First-principles data

We ran HSE06 on r2SCAN geometries on a Zn atom (bonded to 4 O; to 5 O without the defect; 2.26 Å from the defect) at an O vacancy (charge +2; the missing O was bonded to 2 In and 2 Zn; nearest metals Zn at 2.3 Å, Zn at 3.1 Å, In at 3.1 Å and In at 3.2 Å) in a-InGaZnO4 at a low density of 5.24 g/cm³ (remark: such values missed their lab check; a learned potential made the glass) and found that its ⁶⁷Zn quadrupole coupling constant (C_Q) is 29.6 MHz.